Calculated properties

With TASK, we obtain for an O vacancy near the interface of monoclinic HfO2(001) on amorphous SiO2 (1.9 Å into the amorphous SiO2 from interface 2, at a site bonded to 2 Si) (remark: one site in one model; a metastable level in HSE06; the same calculation in HSE06 missed its lab check) a (+1/0) charge transition level above the VBM of monoclinic HfO2 of 0.60 eV.